First-principles data

We ran ωB97M-V//ωB97X-D3(BJ) on gaseous Te(NMe2)2 (name: bis(dimethylamido)tellurium) and found that its Te 5p share of the extra electron's orbital in the relaxed anion is 49 %, its N 2p share of the extra electron's orbital in the relaxed anion is 36 %, its H 1s share of the extra electron's orbital in the relaxed anion is 6 %, its share of the extra electron's orbital in the relaxed anion that lies outside the free atoms' occupied shells is 4 % and its root-mean-square radius of the extra electron's orbital in the relaxed anion is 2.2 Å.
We ran ωB97M-V//ωB97X-D3(BJ) on gaseous Te(CF3) (name: (trifluoromethyl)tellurium) and found that its Te 5p share of the extra electron's orbital in the relaxed anion is 95 % and its root-mean-square radius of the extra electron's orbital in the relaxed anion is 1.7 Å.
When gaseous TeCl(NEtMe) (name: chloro(ethylmethylamido)tellurium) is calculated with ωB97M-V//ωB97X-D3(BJ), the Te 5p share of the extra electron's orbital in the relaxed anion is 68 %, the N 2p share of the extra electron's orbital in the relaxed anion is 18 %, the Cl 3p share of the extra electron's orbital in the relaxed anion is 9 % and the root-mean-square radius of the extra electron's orbital in the relaxed anion is 2.0 Å.
When gaseous Te(SiH3)Cl (name: chloro(silyl)tellurium) is calculated with ωB97M-V//ωB97X-D3(BJ), the Te 5p share of the extra electron's orbital in the relaxed anion is 67 %, the Cl 3p share of the extra electron's orbital in the relaxed anion is 27 % and the root-mean-square radius of the extra electron's orbital in the relaxed anion is 2.1 Å.